Computed values

Within PBE0, the (C_O + Fe_Ga) complex in beta-Ga2O3 (remark: the host may rearrange around C_O–Fe_Ga(+5); C_O–Fe_Ga(+5) may not be converged) is found to have an E(+5/+3) - E_VBM of 2.25 eV.
A Ge_P center in SrP3 (No. 12) (Wyckoff 4i, x = 0.42, y = 0, z = 0.13, growth conditions giving the defect its lowest formation energy) was studied in r²SCAN with HSE06 band edges, where its formation energy (E_F = E_g/2) equals 0.45 eV.
Within HSE06, Ca2NiRuO6 (2 0 -1) (No. 12) (terminated by half a plane of O, with half a plane of Ru, half a plane of O and Ca beneath, from the bulk band edges) is found to have an ionisation energy of 6.75 eV.
Within r²SCAN+rVV10, PtP2O6F2 (01-13) (No. 147) (F-terminated, with half a plane of O, P, O, O, F, Pt and O beneath) is found to have a displacement of surface fluorine atoms away from the middle of the slab of -0.09 Å.
Ho2ZnS4 (1 1 0) (No. 62) (terminated by 2 S, with ZnS2 beneath) was studied in r2SCAN (remark: 4f levels left out), where its calculated surface bandgap E_g equals 2.37 eV.
Within r2SCAN, Cu4Si (1 0 1) (No. 87) (Cu-terminated, with Cu and Si beneath) is found to have an electron work function of 4.34 eV.
TmMnGe (10-10) (No. 189) (Tm-terminated, with Ge beneath) was studied in r2SCAN, where its γ_avg equals 1.53 J m⁻² and its average of the principal surface stresses (mean of both faces, tension positive) equals 0.7 N/m.
Within r²SCAN+rVV10 with HSE06 band edges, a v_S center in CuSbS3 (No. 148) is found to have a number of unpaired electrons in the +2 charge state of 0.00 and a number of unpaired electrons in the +1 charge state of 1.
ordered Cu2Hg0.6Zn0.4SnS4 (0 0 1) (No. 5) (Hg-terminated, with S, Cu, S, Sn and S beneath and, on the other side, S-terminated, with Cu, S, Sn, S, Cu, S, Hg, S, Cu and S beneath) was studied in r2SCAN, where its γ_avg equals 0.54 J m⁻² and its average of the principal surface stresses (mean of both faces, tension positive) equals 0.9 N/m.
Within HSE06, the (Ge_Al + Li_Al) complex in 2H-AlN (remark: shallow levels aren't counted) is found to have a highest stable charge state q_max of 1 e and a lowest stable q of -1 e.
Within r²SCAN+U, the (1-10) surface of Ni9O10 (P-1) (ending in O over Ni, O, Ni and O) is found to have a m_loc of the uppermost Ni sites of 1.25 Bohr magnetons.
Within r²SCAN with HSE06 band edges, a v_Sn center in half-Heusler ZrNiSn (in the growth limit that most favours this defect) (remark: further charges may be stable) is found to have a formation energy (E_F = E_g/2) of 3.51 eV.